Simulation summary

crystal & space group & method & result \\
\hline
ordered SrPd₂Sb₀.₅As₁.₅ & P-4m2 & hybrid DFT (HSE06) & calculated E_gap 0.00 eV \\
CaMg₃In₂ intermetallic & C2/m & DFT (r2SCAN) & elastic stiffness C11 70.1 GPa; elastic stiffness C12 28.8 GPa; elastic stiffness C13 21.8 GPa; elastic stiffness C22 75.0 GPa; elastic stiffness C23 24.5 GPa; elastic stiffness C33 62.3 GPa \\
Ba₂Ag₃SnBi₄ intermetallic & P-4m2 & r2SCAN+rVV10 & N(E_F) with SOC 0.24 per eV per atom \\
potassium strontium promethium chloride (KSrPmCl₆) & P-31c & r2SCAN+rVV10 & ⟨q_Bader⟩(K) 0.88 e; ⟨q_Bader⟩(Sr) 1.63 e; ⟨q_Bader⟩(Pm) 2.15 e; ⟨q_Bader⟩(Cl) -0.78 e \\